Calculated properties

Cu6Ir3Pt (space group P-6m2) was studied in PW91, where its near-Fermi-level density of states (DOS, window half-width ≈ 0.2 eV) equals 0.924 states/eV per atom.